Simulation summary

compound  case  functional  remark  result
polar Pca2₁ phase of HfO2 with 6.25 cat.% Y and compensating vacancies on 1.56% of O sites  (001) film at +1% biaxial strain, one quasi-random Hf30Y2O63 cell, uniform polarization reversal with the polar and spacer layers swapping roles  r2SCAN+rVV10  -  transition-state volume per cation 34.27 Å^3; calculated band gap (at the transition state) 3.86 eV
TiO2(110) (rutile, fluorinated, 5.2 terminal F nm⁻² + 5.2 bridging F nm⁻²)  surface Ti atom (bonded to 4 O and 2 F, and to O of the adsorbate; 1.5 Å below the adsorbate-free surface's top heavy atom) beside intact adsorbed MeOH, coverage 0.87 per nm²  r2SCAN on r2SCAN+rVV10 geometries  one of several forms of this termination; the surface is metastable, as it has a lower form; less sure, as electrons probably drifted into a level that the hole pulls down  q_Bader(Ti) with the core hole (hole charge included) 2.13 e